First-principles data

Calculations on ordered In0.25Ga0.75N (space group Pmm2, orthorhombic) with r2SCAN yield a unit-cell parameter a of 3.261 angstrom, a lattice parameter b of 6.561 angstrom, a lattice parameter c of 4.632 angstrom, a D_calc of 6.367 g/cm3, a mean nearest-neighbour distance of 1.975 angstrom and a shortest Ga nearest-neighbour distance of 1.944 angstrom.
With TM, we obtain for MgIn2GeN4 (space group I-42m, tetragonal) (cell parameters taken from MgIn2SnN4) a calculated VBM–CBM gap of 0.5 eV.